Simulation summary

PBEsol gives RhPdCr6 (No. 200) a DOS within ~0.4 eV of EF of 1.366 states/eV per atom and a formation energy referenced to the Pm-3n phases of Cr3Rh and Cr3Pd of 2.200 meV per atom.